With r²SCAN ΔSCF on r²SCAN+rVV10 geometries, we obtain for a surface Hf atom (bonded to 5 O and F, and to Cl of the adsorbate; 3.3 Å below the adsorbate-free surface's top heavy atom) beside intact adsorbed BCl3 on a-HfO2 with F coverage of 6.7 nm⁻² (surface coverage 0.84 nm⁻²) (remark: its lab check passed, but had no case like this; one small patch, and a learned potential made the glass; the surface is metastable, as it has a lower form; less sure for a transition metal in a compound) a XPS chemical shift of Hf 4f7/2 from the substrate component of 0.84 eV, an initial-state contribution to the substrate-referenced hafnium 4f7/2 binding-energy shift of 0.79 eV and a Hf 4f7/2 core-level shift from the substrate line (final-state part only) of 0.05 eV.